Calculations on a sheet of TaNbWS6 (space group Cm, monoclinic) (1L nanosheet) with r2SCAN+rVV10 yield a conduction band minimum below the vacuum level of 5.81 eV.